We ran MACE-MPA-0 (machine-learned potential) on GdNi4Si (space group Cmmm) and found that its bulk modulus K is 154 GPa.
When CaMnFeSi2 (space group I-4m2, no. 119) is calculated with HSEsol (remark: doubtful), the bulk modulus K is 77 GPa.
When BaTi4S8 (space group R-3m, no. 166) is calculated with DFT-PBEsol, the bulk modulus K is 46 GPa.
We ran PET-OMat-S (machine-learned potential) on Pt2Cu5Ge (space group Pbam, no. 55) and found that its bulk modulus K is 160 GPa.
We ran SevenNet-0 (machine-learned potential) on CaPdZnGa (space group R3m, no. 160) and found that its bulk modulus K is 57 GPa.
We ran DFT-PBEsol on Ba3Sr3La2In8 (space group I4/mmm, no. 139) and found that its bulk modulus K is 33 GPa.
When Y2PdGe (space group Amm2, no. 38) is calculated with MACE-MPA-0 (machine-learned potential), the bulk modulus K is 76 GPa.
We ran MACE-MPA-0 (machine-learned potential) on ZrNbRuC (space group P-6m2) and found that its bulk modulus K is 198 GPa.
When CdHg4Se3Te2 (space group Imm2, no. 44) is calculated with PET-OMat-S (machine-learned potential), the bulk modulus K is 37 GPa.
When Ba3Al2Ge4 (space group C2/m, no. 12) is calculated with PET-MAD-S 1.6+D3(BJ) (machine-learned potential), the bulk modulus K is 47 GPa.
When Co5Pd3 (space group R3m) is calculated with MEAM (force field), the bulk modulus K is 225 GPa.
We ran PET-OMAD-S (machine-learned potential) on BeZnCd2SeTe3 (space group Cm, no. 8) and found that its bulk modulus K is 48 GPa.